With r²SCAN, we obtain for ordered PbZr0.6Ti0.4O3 (space group Cm) a nearest neighbours (Ti–O) of 1.85 Å, a nearest neighbours (Zr–O) of 2.00 Å and a nearest neighbours (Pb–O) of 2.37 Å. Calculations on electrons as charge carriers in ordered Cd0.5Zn0.5S (space group P-4m2) with HSE06 + spin-orbit coupling yield a Seebeck coefficient at 900 K (doping 1e+18 per cm³) of -425 μV/K, a Seebeck coefficient at 900 K (doping 1e+19 per cm³) of -233 μV/K and a Seebeck coefficient at 900 K (doping 1e+20 per cm³) of -84 μV/K.